Simulation summary

According to PBE+D3, MgZnTe2 in P3m1 has a computed lowest direct band-gap energy E_dir of 1.439 eV.
At the DFT-PBE level, Hf2SnGeO8 in Immm (+0.5% biaxial strain in the (100) plane) shows a volume of 12.1 Å³/atom.